| Crystal | Space group | Case | experiment | Functional | Remark | Result |
|---|---|---|---|---|---|---|
| FeI2 | P-3m1 | - | ordered moment = 3.7 μB (CdI2 type, for Fe) | DFT-r2SCAN | - | density of states within about 0.4 eV of the Fermi level 0.735 states/eV per atom; largest spin moment on one atom 3.409 μB |
| TiVO4 | Pmmm | - | - | DFT-PBE | - | density of states within about 0.4 eV of the Fermi level 0.390 states/eV per atom; spin polarisation near the Fermi level 92.42 %; largest spin moment on one atom 1.026 μB |
| La2Cu2ZnSn | Pc | - | - | DFT-PBEsol | - | density of states within about 0.4 eV of the Fermi level 0.739 states/eV per atom |
| CoCu3Al8 | C2 | +1.5% biaxial strain in the (001) plane | - | DFT (LDA) | - | density of states within about 0.4 eV of the Fermi level 0.399 states/eV per atom |
| HfTiVN3 | P3m1 | - | - | WC | - | density of states within about 0.4 eV of the Fermi level 0.525 states/eV per atom |
| Bi3Ta3Te4Se2 | P3m1 | - | - | DFT-PBE | - | density of states within about 0.4 eV of the Fermi level 0.343 states/eV per atom |
| RuCo2NiSi8 | Cm | - | - | r2SCAN+rVV10 | - | density of states within about 0.4 eV of the Fermi level 0.328 states/eV per atom |
| TiTaSi2 | Pm | at 2.5 GPa | - | r2SCAN+SOC | - | density of states within about 0.4 eV of the Fermi level 0.482 states/eV per atom |
| TaNbN2 | Cm | -2% biaxial strain in the (010) plane | - | DFT-PBE | - | density of states within about 0.4 eV of the Fermi level 0.515 states/eV per atom |
| RhCo3 | P-6m2 | +2.4% uniaxial strain along [0001] | - | DFT-PBEsol | - | density of states within about 0.4 eV of the Fermi level 1.155 states/eV per atom; largest spin moment on one atom 1.635 μB; energy relative to the unstrained cell 7.230 meV/atom; uniaxial stress, positive in tension 8.677 GPa |
| Pd7Se2 | P2_1/c | -3.6% biaxial strain in the (010) plane | - | DFT (LDA) | - | density of states within about 0.4 eV of the Fermi level 0.574 states/eV per atom |
| Hf2Ni3Si4 | Cmce | +3% biaxial strain in the (001) plane, other dimensions held | - | DFT-PBE | - | density of states within about 0.4 eV of the Fermi level 0.439 states/eV per atom; energy relative to the unstrained cell 27.80 meV/atom; mean in-plane stress, positive in tension 10.20 GPa |
| WMo3N4 | P3m1 | +0.8% biaxial strain in the (0001) plane | - | DFT (LDA) | - | density of states within about 0.4 eV of the Fermi level 0.391 states/eV per atom; energy relative to the unstrained cell 2.850 meV/atom; mean in-plane stress, positive in tension 5.915 GPa |
| HfZr4TiN6 | Pm | - | - | DFT-PBE | - | density of states within about 0.4 eV of the Fermi level 0.346 states/eV per atom |
| CoAuAg2 | Pmm2 | spins alternating (001) planes | - | DFT (LDA) | - | density of states within about 0.4 eV of the Fermi level 0.952 states/eV per atom; largest spin moment on one atom 1.670 μB |
| ZrMo3Fe3Ge6 | Cmm2 | - | - | revTPSS | not the ground state | density of states within about 0.4 eV of the Fermi level 0.562 states/eV per atom; spin polarisation near the Fermi level -19.73 %; largest spin moment on one atom 2.308 μB |
| AgMn4O8 | R-3m | +1.6% uniaxial strain along [11-20] | - | DFT-PBEsol | doubtful | density of states within about 0.4 eV of the Fermi level 0.332 states/eV per atom; spin polarisation near the Fermi level -94.75 % |
| Mn2TeO6 | P4_2/mnm | -1% uniaxial strain along [110] | - | DFT-PBEsol | doubtful | density of states within about 0.4 eV of the Fermi level 0.240 states/eV per atom; spin polarisation near the Fermi level -1.95 % |
| TaNb3P4 | Pmm2 | - | - | DFT-r2SCAN | - | density of states within about 0.4 eV of the Fermi level 0.510 states/eV per atom |
| Ti4S5Se3 | P3m1 | - | - | GFN1-xTB (tight binding) | doubtful: it relaxed to a cell whose proportions differ from the given one's by over 8% | density of states within about 0.4 eV of the Fermi level 0.811 states/eV per atom |
| Pb2Si6C7Ge | P3m1 | -2.4% biaxial strain in the (0001) plane | - | GFN1-xTB (tight binding) | - | density of states within about 0.4 eV of the Fermi level 0.218 states/eV per atom; energy relative to the unstrained cell 17.19 meV/atom; mean in-plane stress, positive in tension -8.519 GPa |
| MgNiFe4O8 | R3m | -1.6% biaxial strain in the (0001) plane | - | DFT-PBEsol | not the ground state; doubtful: the cells may be in different spin or electronic states, so their differences needn't come from the stated change | density of states within about 0.4 eV of the Fermi level 0.766 states/eV per atom; spin polarisation near the Fermi level -59.32 %; largest spin moment on one atom 3.434 μB; energy relative to the unstrained cell 30.91 meV/atom; mean in-plane stress, positive in tension -4.959 GPa |
| Mo3ReS8 | Pmm2 | - | - | DFT-PBE | - | density of states within about 0.4 eV of the Fermi level 0.241 states/eV per atom |
| MnFe2 | C2/m | +2.4% uniaxial strain along [001], other dimensions held | - | DFT (LDA) | - | density of states within about 0.4 eV of the Fermi level 1.115 states/eV per atom; largest spin moment on one atom 1.964 μB |